First-principles data

NbPt in No. 123 by DFT (r2SCAN) -> bulk modulus 249 GPa
CsTi3O6 in C2/m by DFT (r2SCAN) -> energy above competing phases -15 meV/atom, states at Fermi level 0.36 per eV per atom